How well do first-principles methods describe MgAlB14 (Imma)?

### Poisson's ratio
| source | value | notes |
|---|---|---|
| expt. | 0.17 | ultrasonic |
| r²SCAN | 0.14 | calculated |

### Shear modulus
| source | value | notes |
|---|---|---|
| expt. | 160 GPa | ultrasonic |
| r²SCAN | 200 GPa | calculated |

### Density
| source | value | notes |
|---|---|---|
| expt. | 2.6 g/cm³ | nominal composition, metal sites partly occupied |
| expt. | 2.64 g/cm³ | orthorhombic, polycrystal, water displacement |
| r²SCAN | 2.73 g/cm³ | calculated |

### Young's modulus
| source | value | notes |
|---|---|---|
| expt. | 375 GPa | ultrasonic |
| r²SCAN | 454 GPa | calculated |

### Bulk modulus
| source | value | notes |
|---|---|---|
| expt. | 190 GPa | ultrasonic |
| r²SCAN | 208 GPa | calculated |